DFT results

At the r²SCAN+rVV10 level, monoclinic I$_5$PY$_4$ (No. 12) shows a volume per atom of 32.2 Å³/atom.

At the r²SCAN level, cubic AlCuNiZn (No. 216) shows a volume per atom of 12.1 Å³/atom.